Compound  Space group  Functional  Result
YSc$_2$InN$_4$  Pmmm  PET-OMat-S (machine-learned potential)  Voigt–Reuss–Hill shear modulus 107.2 GPa; Hill Young's modulus E$_H$ 265.9 GPa; isotropic Poisson ratio (VRH) 0.240; longitudinal wave velocity of the polycrystalline aggregate 7.419 km s⁻¹; speed of sound (shear waves, polycrystal) 4.341 km s⁻¹; Debye temperature Θ$_D$ from the average sound velocity 613.4 K
Pb$_4$CdHgS$_4$Se$_2$  P1  PBEsol  Voigt–Reuss–Hill shear modulus 18.65 GPa; Hill Young's modulus E$_H$ 48.26 GPa; highest zone-center phonon frequency of the computed cell 255.3 cm^-1; E$_{mix}$ (ref. Pb$_2$CdS$_2$Se and Pb$_2$HgS$_2$Se, both Cm) 0.296 meV atom⁻¹; isotropic Poisson ratio (VRH) 0.293; longitudinal wave velocity of the polycrystalline aggregate 2.887 km s⁻¹
NbMo5W2  P-4m2  PET-OMat-S (machine-learned potential)  Voigt–Reuss–Hill shear modulus 92.38 GPa; Hill Young's modulus E$_H$ 244.9 GPa; highest zone-center phonon frequency of the computed cell 296.3 cm^-1; E$_{mix}$ (ref. Nb$_3$W and Mo$_3$W, both Pm$\bar{3}$n) -6.880 meV atom⁻¹; isotropic Poisson ratio (VRH) 0.326; longitudinal wave velocity of the polycrystalline aggregate 5.486 km s⁻¹
SrZrSb  I4/mmm  MACE-MPA-0 (machine-learned potential)  Voigt–Reuss–Hill shear modulus 25.46 GPa; Hill Young's modulus E$_H$ 64.19 GPa; elastic modulus C$_{11}$ 79.89 GPa; elastic modulus C$_{12}$ 48.65 GPa; elastic modulus C$_{13}$ 29.04 GPa; elastic modulus C$_{33}$ 50.40 GPa
InGa$_2$P$_3$  Imm2  PET-OMAD-S (machine-learned potential)  Voigt–Reuss–Hill shear modulus 37.23 GPa; Hill Young's modulus E$_H$ 95.51 GPa; isotropic Poisson ratio (VRH) 0.283; empirically estimated Vickers hardness 5.622 GPa; longitudinal wave velocity of the polycrystalline aggregate 5.275 km s⁻¹; speed of sound (shear waves, polycrystal) 2.904 km s⁻¹
CaB$_2$O$_4$  Cccm  PBEsol  Voigt–Reuss–Hill shear modulus 72.55 GPa; Hill Young's modulus E$_H$ 179.3 GPa; isotropic Poisson ratio (VRH) 0.236; longitudinal wave velocity of the polycrystalline aggregate 8.192 km s⁻¹; speed of sound (shear waves, polycrystal) 4.816 km s⁻¹
CdCu2SnTe3Se  Cm  SevenNet-0 (machine-learned potential)  Voigt–Reuss–Hill shear modulus 11.07 GPa; Hill Young's modulus E$_H$ 30.69 GPa; isotropic Poisson ratio (VRH) 0.386; longitudinal wave velocity of the polycrystalline aggregate 3.220 km s⁻¹; speed of sound (shear waves, polycrystal) 1.389 km s⁻¹; Debye temperature Θ$_D$ from the average sound velocity 151.0 K
CsLi2Bi  Pmmn  HSE06  Voigt–Reuss–Hill shear modulus 9.40 GPa; Hill Young's modulus E$_H$ 23.28 GPa; highest zone-center phonon frequency of the computed cell 377.7 cm^-1; isotropic Poisson ratio (VRH) 0.238; longitudinal wave velocity of the polycrystalline aggregate 2.493 km s⁻¹; speed of sound (shear waves, polycrystal) 1.461 km s⁻¹
NbRuRhPt  Pmmm  PET-OMat-S (machine-learned potential)  Voigt–Reuss–Hill shear modulus 149.1 GPa; Hill Young's modulus E$_H$ 374.6 GPa; isotropic Poisson ratio (VRH) 0.257; longitudinal wave velocity of the polycrystalline aggregate 5.804 km s⁻¹; speed of sound (shear waves, polycrystal) 3.321 km s⁻¹; Debye temperature Θ$_D$ from the average sound velocity 444.3 K
BaCdCu2P2  P-3m1  HSE06  Voigt–Reuss–Hill shear modulus 31.89 GPa; Hill Young's modulus E$_H$ 83.91 GPa; elastic modulus C$_{11}$ 156.1 GPa; elastic modulus C$_{12}$ 48.35 GPa; elastic modulus C$_{13}$ 46.00 GPa; elastic modulus C$_{33}$ 103.6 GPa
LiMgPdSn-type TiFeCoAl  -  PET-OMAD-S (machine-learned potential)  Voigt–Reuss–Hill shear modulus 123.1 GPa; Hill Young's modulus E$_H$ 303.9 GPa; elastic modulus C$_{11}$ 364.7 GPa; elastic modulus C$_{12}$ 104.2 GPa; elastic modulus C$_{44}$ 118.5 GPa; isotropic Poisson ratio (VRH) 0.235
MgNa$_2$SnS$_4$  I$\bar{4}$  PET-OMat-S (machine-learned potential)  Voigt–Reuss–Hill shear modulus 9.17 GPa; Hill Young's modulus E$_H$ 24.85 GPa; elastic modulus C$_{11}$ 51.48 GPa; elastic modulus C$_{12}$ 24.74 GPa; elastic modulus C$_{13}$ 27.13 GPa; elastic modulus C$_{33}$ 25.52 GPa